Calculated properties

r2SCAN ΔSCF on r2SCAN+rVV10 geometries gives a surface Ge atom (bonded to 3 Ge, and to Si of the adsorbate; 0.4 Å below the adsorbate-free surface's top heavy atom) beside reacted SiH2Cl2 (split into ClH2Si (on Ge) and Cl (on Ge)) on bare Ge(100), with buckled dimers (p(2×2)) (coverage 0.78 per nm²) (remark: its lab check passed, but had no case like this; a 3p hole stands in for the 3d one; other products may be lower) a BE(Ge 3d5/2) relative to E_vac of the surface prior to adsorption (single-line experimental calibration) of 33.86 eV, a Ge 3d5/2 BE shift from the substrate signal of 0.06 eV, an initial-state term of ΔE_B(Ge 3d5/2) relative to the substrate line of -0.04 eV and a final-state contribution to the Ge 3d5/2 core-level shift relative to the substrate peak of 0.10 eV.

r2SCAN ΔSCF on r2SCAN+rVV10 geometries gives a surface Ge atom (bonded to H and 2 Ge, and to In of the adsorbate; 1.3 Å below the adsorbate-free surface's top heavy atom) beside reacted InMe3 (split into C2H6In (on Ge and O) and CH3 (on Si)) on Si0.5Ge0.5(100), with OH on each dimer's Si and H on its Ge, on alternate sides of the row (coverage 0.82 per nm²) (remark: its lab check passed, but had no case like this; one random arrangement of the alloy; a 3p hole stands in for the 3d one; other products may be lower) a BE(Ge 3d5/2) relative to E_vac of the surface prior to adsorption (single-line experimental calibration) of 33.33 eV, a Ge 3d5/2 BE shift from the substrate signal of 0.01 eV, an initial-state term of ΔE_B(Ge 3d5/2) relative to the substrate line of -0.10 eV and a final-state contribution to the Ge 3d5/2 core-level shift relative to the substrate peak of 0.11 eV.